We ran r2SCAN meta-GGA on a N_O-Ba_Hf pair in monoclinic HfO₂ (q = -1, 3-fold coordinated O site, host O–Hf bond lengths 2.04–2.14 Å) (remark: such values missed their lab check) and found that its initial-state O 1s core-level binding-energy shift relative to the perfect crystal (single atom 2.9 Å from the defect center, highest value among 4 inequivalent sites at that distance) is 0.28 eV, its O 1s initial-state CLS (binding-energy scale, perfect-crystal reference) of one atom at a distance of 3.2 Å from the defect centre is -0.53 eV, its O 1s initial-state CLS (binding-energy scale, perfect-crystal reference) of one atom at a distance of 3.3 Å from the defect centre is -0.58 eV, its O 1s initial-state CLS (binding-energy scale, perfect-crystal reference) of one atom at a distance of 3.4 Å from the defect centre is -0.24 eV, its initial-state ΔEB(O 1s), defective minus perfect crystal, for a single atom 4.0 Å from the defect centre (lower signed value of 2 site types there) is -0.73 eV and its O 1s BE shift vs. defect-free bulk in the initial-state approximation (single atom 4.0 Å from the defect centre, higher-valued of 2 environments at this distance) is -0.67 eV.
When a Cuᵢ-Mg_Al pair in α-Al₂O₃ (No. 167) (charge +1, spin 1/2, about C1 symmetry, nucleus: Al with 6 O at 1.82 to 1.98 Å and 1 Cu at 2.26 Å, 2.26 Å from the atom with the most spin) is calculated with PBEsol on HSE06 geometries (remark: the isotropic part lacks core polarization), the ²⁷Al isotropic hyperfine coupling constant is -5.35 MHz and the axial part b of the aluminum-27 hyperfine interaction (A∥ = A_iso + 2b) is 0.77 MHz.
We ran ωB97M-V//ωB97X-D3(BJ) on the gas-phase ligand exchange Ir(Me-amd)(CO)2 + Si2H6 → IrH(CO)2 + CH3NC(CH3)N(CH3)SiH2SiH3 (Me-amd: N,N'-dimethylacetamidinate) (remark: not checked against measurements) and found that its TS enthalpy at 298 K relative to separated reactants (singlet pathway, step 2 of 2) is 40.9 kJ/mol.
When a Ti_Al-Ge_Al pair in wurtzite AlN (charge +1, spin 1/2, about Cs symmetry, nucleus: Ge with 4 N at 1.86 to 1.89 Å, part of the defect, 3.24 Å from the atom with the most spin) is calculated with DD-PBE0 on HSE06 geometries (remark: the isotropic part lacks core polarization), the a_iso(⁷³Ge) is -19.4 MHz and the ⁷³Ge axial hyperfine parameter b (defined by A∥ = a + 2b) is -0.79 MHz.
When the transition state of the gas-phase ligand exchange Rh(EtCp)(cod) + Al(CH3)3 → Rh(CH3)(cod) + Al(EtCp)(CH3)2 (singlet path, step 1 of 2; cod: 1,5-cyclooctadiene) is calculated with ωB97X-D3(BJ), the length of the Rh–C bond that is cleaved in the reaction is 2.21 Å, the Mayer bond order of the reaction's scissile Rh–C bond is 0.92, the length of the Al–C bond that is cleaved in the reaction is 1.99 Å, the Mayer bond order of the reaction's scissile Al–C bond is 0.98, the Rh–C separation for the bond created by the reaction is 3.10 Å and the MBO of the Rh–C bond that forms in the reaction is 0.08.
When the reaction C2H5* → H* + C2H4(g) (β-hydride elimination; the group's β H atom goes to a surface N atom that is three or more bonds from its site) at two bonded surface atoms (In-C2H5 and N-H) on otherwise bare InN(101̄0) (surface cell area 1.61 nm²) is calculated with transition-state theory on rev-vdW-DF2//r2SCAN+rVV10 (remark: not checked against measurements), the log10 k (k in s⁻¹) at 400 °C is 7.2, the log10 k (k in s⁻¹) at 550 °C is 8.4 and the log10 k (k in s⁻¹) at 700 °C is 9.2.
When the etch reaction MgF2(s) + en(g) → MgF2(en)(g) (en = ethylenediamine) of bulk MgF₂ crystal (P42/mnm) is calculated with r2SCAN+rVV10, the energy change of the overall reaction per etched atom is 2.22 eV.
When a Ga atom (bonded to 4 O; 3.83 Å from the defect) at interstitial H (charge +1; as a hydroxyl; nearest metals Ga at 2.3 Å, Ga at 2.4 Å, Ga at 2.6 Å, Zn at 2.6 Å and Ga at 3.1 Å) in non-crystalline Ga-Zn oxide of metal composition Ga:Zn = 5:1 is calculated with LAK on r2SCAN geometries (remark: such values missed their lab check; a learned potential made the glass), the NQCC C_Q for Ga-71 is -10.6 MHz.
We ran r2SCAN on HSE06 geometries on vanadium incorporated on the Ti sublattice in anatase TiO₂ (No. 141) (charge +2, spin 1/2, about C1 symmetry, nucleus: Ti with 6 O at 1.88 to 2.23 Å, 2.23 Å from the atom with the most spin) (remark: hardly checked against measurements for such a metal; a lower, rearranged state exists; in a test radical the isotropic part was over 25% off the all-electron value) and found that its ⁴⁷Ti Fermi contact term a_iso is 2.83 MHz and its ⁴⁷Ti anisotropic hyperfine coupling b (A∥ = a + 2b) is 0.10 MHz.
When a Te_As-C_As pair in CuAu-type InGaAs₂ (In and Ga in alternate (001) planes (the real alloy is mostly random), charge 0, Cs symmetry, local vibrational mode: the 2nd highest of 3, mainly a stretch of Ga-C) is calculated with r2SCAN meta-GGA, the harmonic isotope shift ν(¹³C) − ν(¹²C) for substitution of the defect C atom is -20.0 1/cm.
When the reaction Al(EtCp)I* → Al(EtCp)* + I* on Al-terminated Ni2Al3(10-11) is calculated with r2SCAN+rVV10//rev-vdW-DF2 (remark: the same calculation in rev-vdW-DF2 missed its lab check), the energy barrier for the surface reaction from the adsorbed initial state is 0.06 eV.
We ran transition-state theory on RPBE//r2SCAN+rVV10 on the reaction Sb(CH3)3(g) → Sb(CH3)2* + CH3* (dissociative adsorption; Sb(CH3)2 goes to the Ga atom and CH3 to the As atom) at the two atoms of one dimer (bare Ga and bare As) on clean GaAs(001)-c(4×4)α (the dimer is the middle one of its block, 1.28 nm² cell) (remark: r2SCAN+rVV10 missed its lab check on barriers; a lower path may exist) and found that its log rate (base 10, s⁻¹ per free site) with the gas at 1 Torr as the initial state, at 400 °C is -10.3, its log rate (base 10, s⁻¹ per free site) with the gas at 1 Torr as the initial state, at 550 °C is -7.7, its log rate (base 10, s⁻¹ per free site) with the gas at 1 Torr as the initial state, at 700 °C is -5.9, its log10 k (s⁻¹) for barrier crossing from the adsorbed state, 400 °C is -0.2, its log10 k (s⁻¹) for barrier crossing from the adsorbed state, 550 °C is 2.7 and its log10 k (s⁻¹) for barrier crossing from the adsorbed state, 700 °C is 4.7.
We ran DD-RSH-CAM on B_Te in cubic magnesium cadmium telluride (Mg₃CdTe₄) (No. 215) (alloy with an ordered atomic arrangement) and found that its zero-phonon energy for hole capture at a centre of charge -1 is 1.74 eV, its relaxation energy for hole capture in charge state -1 is 0.50 eV, its mean energy of the phonons coupled to hole capture by a centre of charge -1 is 27 meV, its lower limit on the Huang–Rhys factor for hole capture by a center of charge -1 is 18.2, its classical barrier height Eb for nonradiative h⁺ capture at q = -1 is 0.77 eV and its emission peak energy for radiative hole capture in charge state -1 is 1.24 eV.
When an O atom (bonded to 4 In; 3.36 Å from the defect) at an O vacancy holding one H (charge +1; as H on metal; the missing O was bonded to 4 In; nearest metals In at 2.3 Å, In at 2.4 Å, In at 2.5 Å, In at 2.5 Å and In at 3.0 Å) in amorphous-phase In₂O₃ is calculated with r2SCAN meta-GGA (remark: such values missed their lab check; a learned potential made the glass), the NQCC C_Q for ¹⁷O is 1.79 MHz and the ηQ is 0.27.
We ran RPBE//rev-vdW-DF2 on the reaction SiH3CH3* → SiH2CH3* + H* on Si-terminated PtSi(011) (axes b < a < c) precovered with 4.4 PF3 per nm² (1.58 nm² surface supercell) (remark: the layer has a lower arrangement that the search missed; counts from the reactant's rearranged layer; the search may have missed a lower arrangement of the layer) and found that its transition-state destabilisation relative to the clean surface, both energies referenced to the gas (positive = less stable) is 0.58 eV.
We ran LAK ΔSCF on r2SCAN geometries on a Zn atom (neighbours O at 1.92, 1.96 and 1.97 Å; H at 1.64 Å; nearest metal Zn at 2.71 Å; 1.64 Å from the defect) at interstitial H (charge -1; as H on metal; nearest metals Zn at 1.6 Å, In at 1.9 Å, Zn at 2.2 Å, In at 3.2 Å and In at 3.2 Å) in non-crystalline In-Zn oxide of metal composition In:Zn = 1:1 (remark: not checked against measurements; a learned potential made the glass; usually not the lowest form at this charge; without the cell's charged background, about 0.2 eV higher per unit of positive charge) and found that its EB(Zn 2p) − ⟨EB(Zn 2p, defect-free film)⟩ is 0.00 eV.
When Li_Al in cubic ScAl intermetallic (No. 221) is calculated with PBEsol on r2SCAN geometries (remark: not checked against measurements), the Li impurity formation energy, referenced to bulk Li and bulk Al is 0.57 eV.
When the reaction F* + H* → HF(g) (recombinative desorption) at neighbouring atoms of two dimers in one row (Ge-F and Ge-H) on clean Ge(001)-(2×1) apart from the reaction site (surface cell area 2.56 nm²) is calculated with rev-vdW-DF2//r2SCAN+rVV10 (remark: not checked against measurements), the reaction energy with products at infinite separation is 1.05 eV, the energy change of reaction up to the adsorbed products is 0.96 eV and the desorption energy of the volatile product is 0.09 eV.
When a Na_Cd-Ag_Cd pair in cubic CdTe (charge 0, Cs symmetry, further mode above the host's phonon bands: the 2nd highest of 2, largest on a Cd with 3 Te as neighbours) is calculated with r2SCAN meta-GGA, the harmonic vibrational frequency is 165 1/cm.
We ran ωB97X-D3(BJ) on gaseous SiCl3(hmds)⁺ (doublet, cation of: (bis(trimethylsilyl)amino)trichlorosilane) and found that its Hirshfeld spin population on the bis(trimethylsilyl)amido ligand is 0.91.
When the band of the rock of SiH3 bonded to O (mixed with the skeletal bend at SiH3 bonded to O; 2 modes per cell) at the reacting site before the step O-SiH3* + H2O → O-SiH2(OH)* + H2 (earlier: SiH3(NiPr2) binds at O-H and loses NiPr2 as HNiPr2) on InGaZnO₄ (amorphous, surface OH: 6.9 nm⁻²) (1.2 nm² supercell) is calculated with rev-vdW-DF2 (remark: not checked against measurements; one small patch, and a learned potential made the glass), the infrared intensity I⊥ (per cell, field perpendicular to the surface plane) is 27 km/mol.
When a wurtzite AlN(0001) capacitor with shorted IrAl(110) electrodes (8 cation planes thick, CsCl-type IrAl strained to fit the film, abrupt single-domain model, polarized from bottom to top, with one N vacancy in the outermost layer at the bottom interface, one per 83 Å², neutral cell, planes counted from the interface that the polarization points away from) is calculated with r2SCAN+rVV10 (remark: not checked against measurements; the electrode is strained by up to 5.8%; an electrode reconstructed), the band shift due to the defect at cation plane 7, relative to EF is 0.01 eV and the band shift due to the defect at cation plane 8, relative to EF is 0.02 eV.
When an O atom (bonded to 3 In; 2.93 Å from the defect) at an O vacancy (charge +2; the missing O was bonded to 3 In; nearest metals In at 2.4 Å, In at 2.6 Å, In at 2.8 Å, In at 2.8 Å and Ga at 2.9 Å) in non-crystalline In-Ga oxide of metal composition In:Ga = 3:1 is calculated with LAK on r2SCAN geometries (remark: such values missed their lab check; a learned potential made the glass), the NQCC C_Q for ¹⁷O is 4.78 MHz.
We ran harmonic transition-state theory on RPBE//rev-vdW-DF2 on the reaction MoCpN(CO)* → MoCpN* + CO* on Mo(110) precovered with 10.7 O per nm² (1.12 nm² surface supercell) (remark: the layer rearranges into a higher form than its reference, and a lower one may exist; the layer has a lower arrangement that the search missed; the barrier may be far too high, as the path may not begin at the reactant's lowest pose) and found that its log10 of the rate constant of the forward reaction in s⁻¹ at 200 °C is -1.5, its log10 of the rate constant of the forward reaction in s⁻¹ at 300 °C is 1.1 and its log10 of the rate constant of the forward reaction in s⁻¹ at 400 °C is 2.9.